DFT results

1. Mg2CdSe3 [Cc, no. 9]: SCAN calculated bandgap 2.38 eV
2. Mg5Hf3 [P4/mmm, no. 123], (1 1 0) face, 8.8 Å thick: HSE06 work function φ 3.68 eV
3. In2AlGa2As4Bi [C2221]: PBEsol ΔEf -0.17 eV atom⁻¹
4. La2AsTe [P4/mmm], neutral Te interstitial, 32-atom cell, from the pure elements: HSE06 (remark: doubtful: it includes the strain energy of another functional's geometry) ΔEf 1.00 eV
5. Y3PSb2 [I4/mmm, no. 139]: PET-OMAD-S (machine-learned potential) bulk modulus B0 69 GPa
6. MoPt5Cu4 [P4/mmm, no. 123], Pd incorporated on the Pt sublattice (site 2 of 3), x_Pd = 20%: v2-sregTM near-Fermi-level density of states (DOS, window half-width ≈ 0.4 eV) 0.855 states/eV per atom
7. sudovikovite (platinum diselenide), isolated sheet, 1 monolayer: LDA electron affinity χ 4.56 eV
8. RbLiZnO2 [I-4m2, no. 119], (1 0 0) face, 5.2 Å thick: HSE06 electron affinity χ 2.07 eV
9. Mg3In2SnO8 [Cm, no. 8], neutral O monovacancy (site 2 of 8), supercell of 28 atoms: PBE0 calculated HOMO-LUMO gap 1.805 eV
10. lead diselenide (PbSe2) [Pa-3, no. 205], (1 1 0) face, 10.1 Å thick: TM calculated bandgap 1.08 eV
11. Co5GaAl4 [P4/mmm, no. 123]: HSE06 calculated bandgap 0.00 eV
12. VSe2H [R3m, no. 160]: PBEsol+DMFT largest lasting magnetic moment of any d shell in the paramagnetic regime 0.082 Bohr magnetons, max. instantaneous d moment 1.760 Bohr magnetons
13. Pt5Ag3 [Cmmm, no. 65]: HSEsol near-Fermi-level density of states (DOS, window half-width ≈ 0.4 eV) 0.588 states/eV per atom
14. Ir3Zn7 [C2/m], (100) surface, 13.3 Å film: PBEsol E_surf 1.95 J m-2
15. CdSnS2 [P63mc, no. 186]: HSE06 calculated bandgap 1.56 eV
16. SnGeSeTe [R3m, no. 160], (0 1 0) face, 8.3 Å thick: AM05 calculated bandgap 0.67 eV
17. Ni2H [P-3m1, no. 164], neutral Ni monovacancy, 27-atom cell, Ni-rich growth conditions: r2SCAN+rVV10 ΔEf 0.88 eV
18. magnesium boron nitride (Mg3BN3) [P63/mmc, no. 194], Cu incorporated on the B sublattice, 1 out of 6: PBEsol total spin moment ms of the cell 2 Bohr magnetons, highest spin magnetic moment among all atomic sites 0.382 Bohr magnetons
19. GeGaF5 [C2/c, no. 15]: PBEsol calculated density 4.165 g/cm³, average nearest-neighbor distance 1.922 Å, length of lattice vector a 7.376 Å, cell parameter along the b axis 7.303 Å, cell parameter along the c axis 7.204 Å, angle β between the conventional lattice vectors a and c 102.7 deg
20. Mn3Co [I4/mmm, no. 139]: r2SCAN (remark: doubtful) magnetic moment per atom 0.38 μB/atom
21. Sr4RuGaO8 [Cmmm, no. 65]: r2SCAN (remark: not the ground state) calculated HOMO-LUMO gap 1.014 eV
22. Ti3HfCN3 [Amm2, no. 38], neutral N monovacancy (next to 1 Hf and 5 Ti), 32-atom supercell, referenced to the pure elements: PBEsol ΔEf 2.93 eV
23. Ca2Au3InAl4 [P-4m2, no. 115], Cd incorporated on the In sublattice, 1 out of 4: PBEsol substitution energy E_sub 0.12 eV
24. Hf2Co2In [P4/mbm, no. 127]: r2SCAN+rVV10 ΔEf -0.29 eV atom⁻¹
25. iridium oxide (IrO2) [P42/mnm, no. 136], neutral H at an interstitial site, 24-atom cell, Ir-rich growth conditions: r2SCAN ΔEf 0.06 eV
26. Mg3WN3 [Cmcm, no. 63]: r2SCAN+D3(BJ)-ATM+SOC ΔEf -0.81 eV atom⁻¹
27. HfPdAgIn [F-43m, no. 216], (1 1 0) face, 11.6 Å thick: HSE06 (remark: doubtful: it includes the strain energy of another functional's geometry) E_surf 1.37 J m-2
28. MgCu2SiTe3S [Pc, no. 7]: HSE06 average volume per atom 25.4 A^3/atom
29. NbAs2 [C2/m], Cu substituting for As (8-fold site), 1 in 24: TM (remark: doubtful: it includes the strain energy of another functional's geometry) substitution energy E_sub 2.81 eV
30. RhCo [I41/amd, no. 141], (1 1 0) face, 5.1 Å thick: r2SCAN+rVV10 (remark: doubtful) spin polarisation of the electronic states near the Fermi level -62.13 %
31. Sc2Pd9Te [P4/mmm, no. 123], Se incorporated on the Te sublattice, 1 out of 4: HSEsol near-Fermi-level density of states (DOS, window half-width ≈ 0.4 eV) 0.328 states/eV per atom
32. Sb2AsS2, neutral As monovacancy in a sheet, 30-atom supercell, referenced to the pure elements: GAM (remark: doubtful: it includes the strain energy of another functional's geometry) ΔEf 1.36 eV